ordered Al₀.₅Ga₀.₅P₀.₂₅As₀.₂₅Sb₀.₅ in Amm2 was studied in HSE06 hybrid DFT, where its formation energy from the elements equals -0.4 eV atom⁻¹. ordered Mg₀.₅Cd₀.₅Be₂Te₃ in P3 was studied in r2SCAN meta-GGA, where its mean atomic volume equals 26 Å³ per atom.